Calculated properties

At the rVV10 level, monoclinic Sn2GeZnSe4 in Pm shows a lowest optical phonon at the zone centre (negative if imaginary) of 29.60 cm⁻¹. According to SevenNet-0 (machine-learned potential), tetragonal NiCoScGe2 in I-4m2 has a lowest optical phonon at the zone centre (negative if imaginary) of 92.77 cm⁻¹. At the DFT-PBEsol level, tetragonal In3AgP2Te2 in P-4m2 shows a lowest optical phonon at the zone centre (negative if imaginary) of 27.25 cm⁻¹. At the r2SCAN+D3(BJ) level, C26H16 in P-1 (at 0.5 GPa) shows a lowest optical phonon at the zone centre (negative if imaginary) of 52.70 cm⁻¹. According to SevenNet-0 (machine-learned potential), MgTaAg6 in P4/mmm has a lowest optical phonon at the zone centre (negative if imaginary) of 72.93 cm⁻¹. At the DFT-PBEsol level, tetragonal Pt3CoY2Si4 in P-4m2 shows a lowest optical phonon at the zone centre (negative if imaginary) of 74.94 cm⁻¹. At the DFT-HSE06 level, TaCo3B2 in P6/mmm shows a lowest optical phonon at the zone centre (negative if imaginary) of 92.54 cm⁻¹. At the PET-OMAD-S (machine-learned potential) level, monoclinic GaB5N3As3 in Cm shows a lowest optical phonon at the zone centre (negative if imaginary) of 51.42 cm⁻¹. According to PET-OMat-S (machine-learned potential), orthorhombic CoMoNbTi in Imm2 has a lowest optical phonon at the zone centre (negative if imaginary) of 133.8 cm⁻¹. At the DFT-r2SCAN level, tetragonal Nb7Ta in I4/mmm shows a lowest optical phonon at the zone centre (negative if imaginary) of 98.48 cm⁻¹. According to MACE-MPA-0 (machine-learned potential), monoclinic CoFe2Ti3 in Cm has a lowest optical phonon at the zone centre (negative if imaginary) of 111.3 cm⁻¹. At the PET-OMAD-S+D3(BJ) (machine-learned potential) level, orthorhombic germyl chloride in Cmc2_1 (under an applied pressure of 4 GPa) shows a lowest optical phonon at the zone centre (negative if imaginary) of 84.76 cm⁻¹. According to DFT-PBEsol, MgAu2CoC in P4/mmm has a lowest optical phonon at the zone centre (negative if imaginary) of -27.81 cm⁻¹. According to PET-OMAD-S (machine-learned potential), trigonal Zn8S5Se2Te in P3m1 has a lowest optical phonon at the zone centre (negative if imaginary) of 26.19 cm⁻¹. According to PET-OMat-S (machine-learned potential), hexagonal Zn3Ta in P-6m2 has a lowest optical phonon at the zone centre (negative if imaginary) of 58.50 cm⁻¹. According to DFT-HSE06, tetragonal Sn2InCo4Sb in I4/mmm has a lowest optical phonon at the zone centre (negative if imaginary) of -88.12 cm⁻¹. At the EAM (force field) level, orthorhombic W7Ta in Immm shows a lowest optical phonon at the zone centre (negative if imaginary) of 88.18 cm⁻¹. At the r2SCAN+D3(BJ) level, rhombohedral carbon oxysulfide in R3m (under an applied pressure of 2 GPa) shows a lowest optical phonon at the zone centre (negative if imaginary) of 144.1 cm⁻¹. At the MACE-MPA-0 (machine-learned potential) level, Cu3CdHfO6 in R3m shows a lowest optical phonon at the zone centre (negative if imaginary) of -80.37 cm⁻¹. At the PET-OMAD-S (machine-learned potential) level, tetragonal AlMg3Ba4 in P4/mmm shows a lowest optical phonon at the zone centre (negative if imaginary) of 37.24 cm⁻¹. At the EAM (force field) level, orthorhombic Cu3Mg in Pmmn (remark: doubtful: it relaxed to a cell whose proportions differ from the given one's by over 8%) shows a lowest optical phonon at the zone centre (negative if imaginary) of 33.18 cm⁻¹. According to PET-OMat-S (machine-learned potential), orthorhombic BiIn3Ni2 in Fmm2 has a lowest optical phonon at the zone centre (negative if imaginary) of 77.24 cm⁻¹. According to PET-OMat-S (machine-learned potential), Au2Al2S3Te in C2 has a lowest optical phonon at the zone centre (negative if imaginary) of -34.26 cm⁻¹. At the HSE06+D3 level, tetragonal carbon dioxide in P4_2/mnm shows a lowest optical phonon at the zone centre (negative if imaginary) of 88.46 cm⁻¹.